Simulation summary

Within PET-OMAD-S (machine-learned potential), CuAu-I-type Ga$_{2}$AsSb is found to have a shear modulus (Hill average) of 32.72 GPa, a Young's modulus (Hill average) of 81.60 GPa, an elastic constant C11 of 101.8 GPa, an elastic constant C12 of 19.75 GPa, an elastic constant C13 of 39.42 GPa and an elastic constant C33 of 82.86 GPa.